DFT results

| Formula | System | Method | Remark | Change in adsorption energy from the clean surface (positive if weaker) [eV] |
|---|---|---|---|---|
| MoF6 on the (110) surface of molybdenum precovered with 5.3 CH3 species per nm² | simulation cell of 1.12 nm² in the surface plane | rev-vdW-DF2 | this method missed its lab check on clean surfaces; it binds differently on the clean surface | -0.03 |
| H_ad on Cp/Ru(0001) with a Cp surface density of 1.9 nm⁻² | simulation cell of 1.59 nm² in the surface plane | r²SCAN+rVV10//rev-vdW-DF2 | the same calculation in rev-vdW-DF2 missed its lab check on clean surfaces; the clean surface's cell may differ in width | 0.04 |
| N2 adsorbed on Rh(111) precovered with 9.9 O per nm² | 1.01 nm² cell | r²SCAN+rVV10//rev-vdW-DF2 | the same calculation in rev-vdW-DF2 missed its lab check on clean surfaces; the search may have missed a lower arrangement of the layer; the slab's lower magnetic state isn't used; it binds differently on the clean surface | 0.59 |
| HCl adsorbed on I-precovered Ir(111) with 5.8 I atoms per nm² | simulation cell of 1.03 nm² in the surface plane | r²SCAN+rVV10//rev-vdW-DF2 | the same calculation in rev-vdW-DF2 missed its lab check on clean surfaces; it binds differently on the clean surface | -0.13 |